According to r²SCAN, Pt4 Sr1 Y1 [F-43m] has a NN Pt–Pt separation of 2.73 Å, a minimum strontium–platinum bond distance d<sub>min</sub> of 3.20 Å and a minimum yttrium–platinum bond distance d<sub>min</sub> of 3.20 Å.
According to r²SCAN, Cs2 F12 Ga3 Li1 [R-3m] has a minimum gallium–fluorine bond distance d<sub>min</sub> of 1.82 Å, a minimum lithium–fluorine bond distance d<sub>min</sub> of 2.03 Å and a minimum cesium–fluorine bond distance d<sub>min</sub> of 3.08 Å.
At the r²SCAN level, Cs4 O5 Rh1 [I4] shows a minimum rhodium–oxygen bond distance d<sub>min</sub> of 1.83 Å and a minimum cesium–oxygen bond distance d<sub>min</sub> of 2.88 Å.
According to r²SCAN+U+rVV10, C4H8CuN2O6 [P21/c] has a minimum nitrogen–hydrogen bond distance d<sub>min</sub> of 1.02 Å, a minimum hydrogen–carbon bond distance d<sub>min</sub> of 1.10 Å, a minimum carbon–oxygen bond distance d<sub>min</sub> of 1.24 Å and a minimum copper–oxygen bond distance d<sub>min</sub> of 1.96 Å.
At the r²SCAN level, Fe4 Pd15 Sn1 [P4/mmm] shows a minimum iron–palladium bond distance d<sub>min</sub> of 2.71 Å, a NN Pd–Pd separation of 2.72 Å and a minimum palladium–tin bond distance d<sub>min</sub> of 2.76 Å.
At the r²SCAN level, Ge2 Pd3 Sr1 [Imma] shows a minimum palladium–germanium bond distance d<sub>min</sub> of 2.52 Å and a minimum strontium–palladium bond distance d<sub>min</sub> of 3.25 Å.
At the r²SCAN level, Pd7 S4 [P2<sub>1</sub>2<sub>1</sub>2] shows a minimum palladium–sulfur bond distance d<sub>min</sub> of 2.29 Å.
At the r²SCAN+rVV10 level, Bi1 Ge1 Rb1 S4 [P2<sub>1</sub>/c] shows a minimum germanium–sulfur bond distance d<sub>min</sub> of 2.20 Å, a minimum bismuth–sulfur bond distance d<sub>min</sub> of 2.74 Å and a minimum rubidium–sulfur bond distance d<sub>min</sub> of 3.30 Å.
According to r²SCAN, Y2Ir5P2 [P4/mmm] has a minimum iridium–phosphorus bond distance d<sub>min</sub> of 2.31 Å and a minimum yttrium–iridium bond distance d<sub>min</sub> of 2.89 Å.
At the r²SCAN level, LiSr2AtO6 [C2/m] shows a minimum astatine–oxygen bond distance d<sub>min</sub> of 1.98 Å, a minimum lithium–oxygen bond distance d<sub>min</sub> of 2.13 Å and a minimum strontium–oxygen bond distance d<sub>min</sub> of 2.53 Å.
According to r²SCAN, Ca2 O6 Ru1 Zr1 [P2<sub>1</sub>/c] has a minimum ruthenium–oxygen bond distance d<sub>min</sub> of 1.99 Å, a minimum zirconium–oxygen bond distance d<sub>min</sub> of 2.08 Å and a minimum calcium–oxygen bond distance d<sub>min</sub> of 2.34 Å.
At the r²SCAN level, La3 Pd1 Rh2 Sn3 [P-62m] shows a minimum palladium–tin bond distance d<sub>min</sub> of 2.83 Å, a minimum rhodium–tin bond distance d<sub>min</sub> of 2.90 Å and a minimum lanthanum–rhodium bond distance d<sub>min</sub> of 3.10 Å.
According to r²SCAN+rVV10, Hf1 Sb1 Se4 [C2/m] has a minimum hafnium–selenium bond distance d<sub>min</sub> of 2.67 Å and a minimum antimony–selenium bond distance d<sub>min</sub> of 2.75 Å.
According to r²SCAN+rVV10, C<sub>15</sub>H<sub>14</sub>ClN [Cc] has a minimum carbon–hydrogen bond distance d<sub>min</sub> of 1.08 Å, a minimum carbon–nitrogen bond distance d<sub>min</sub> of 1.28 Å, a NN C–C separation of 1.38 Å and a minimum carbon–chlorine bond distance d<sub>min</sub> of 1.74 Å.
At the r²SCAN+rVV10 level, C8H22MnSi2 [P-1] shows a minimum carbon–hydrogen bond distance d<sub>min</sub> of 1.09 Å, a minimum silicon–carbon bond distance d<sub>min</sub> of 1.87 Å and a minimum manganese–carbon bond distance d<sub>min</sub> of 2.16 Å.
At the r²SCAN level, Cu3 Ti4 Zn2 [C2/m] shows a NN Cu–Cu separation of 2.50 Å, a minimum copper–zinc bond distance d<sub>min</sub> of 2.57 Å and a minimum titanium–copper bond distance d<sub>min</sub> of 2.61 Å.
At the r²SCAN+rVV10 level, C9H11N3O2S [Cc] shows a minimum carbon–sulfur bond distance d<sub>min</sub> of 1.70 Å.
At the r²SCAN level, Ca1 F4 Gd2 S2 [I4/mmm] shows a minimum calcium–fluorine bond distance d<sub>min</sub> of 2.34 Å, a minimum gadolinium–fluorine bond distance d<sub>min</sub> of 2.49 Å and a minimum gadolinium–sulfur bond distance d<sub>min</sub> of 2.85 Å.
According to r²SCAN, P1 Ru2 V1 [Cmcm] has a minimum ruthenium–phosphorus bond distance d<sub>min</sub> of 2.37 Å and a minimum vanadium–ruthenium bond distance d<sub>min</sub> of 2.63 Å.
At the r²SCAN level, RbAlTiO4 [Pna21] shows a minimum aluminum–oxygen bond distance d<sub>min</sub> of 1.75 Å, a minimum titanium–oxygen bond distance d<sub>min</sub> of 1.78 Å and a minimum rubidium–oxygen bond distance d<sub>min</sub> of 2.91 Å.
At the r²SCAN+rVV10 level, At1 F1 Hg1 [P-1] shows a minimum mercury–fluorine bond distance d<sub>min</sub> of 2.24 Å and a minimum mercury–astatine bond distance d<sub>min</sub> of 2.74 Å.
According to r²SCAN, Cr1 Eu1 H5 [Pnma] has a minimum chromium–hydrogen bond distance d<sub>min</sub> of 1.68 Å and a minimum europium–hydrogen bond distance d<sub>min</sub> of 2.41 Å.
According to r²SCAN+rVV10, Cl6 Na1 Np1 Tl1 [P-31c] has a minimum neptunium–chlorine bond distance d<sub>min</sub> of 2.61 Å, a minimum sodium–chlorine bond distance d<sub>min</sub> of 2.77 Å and a minimum thallium–chlorine bond distance d<sub>min</sub> of 3.14 Å.
According to r²SCAN+rVV10, Ni2VTeSe2 [P21/m] has a minimum nickel–selenium bond distance d<sub>min</sub> of 2.32 Å, a minimum nickel–tellurium bond distance d<sub>min</sub> of 2.48 Å and a minimum vanadium–selenium bond distance d<sub>min</sub> of 2.49 Å.